AuTlI4 (P21/c) by rev-vdW-DF2 → a 8.251 Å, unit cell dimension b 4.866 Å, cell parameter along the c axis 13.85 Å, crystallographic density D_x 6.315 g/cm3, average nearest-neighbor distance 2.803 Å, β (conventional cell) 120.7 °
Hf2MoWFe8 (P3m1) by PBEsol (remark: doubtful) → cell volume per atom 12 Å³/atom
monoclinic SnGe₅Se₆ (Pm, #6), +0.5% equibiaxial strain in (001) by PBEsol → strain energy 0.480 meV/atom, average in-plane normal stress (+ tensile, − compressive) 0.652 GPa
tetragonal Sn₂SiGeO₈ (I-4, #82) by rigid-ion Morse (force field) (remark: without LO-TO splitting) → ω_max(Γ) 884 cm-1